| compound | case | theory | remark | dopant segregation energy with respect to the film centre (negative if favourable) [eV per N] |
|---|---|---|---|---|
| a free-standing (101) film of 6 cation layers cut from tetragonal (P42/nmc) HfO2 | indexed on a 3.6 × 3.6 × 5.2 Å cell, bare, doped with 2 N for O and 1 O vacancy per 45 Å² cell, dopants in the second cation layer | r2SCAN on r2SCAN+rVV10 geometries | the same calculation in r2SCAN+rVV10 missed its lab check; the doped film is only metastable; the doped film is only metastable with the dopants in the middle | -0.551 |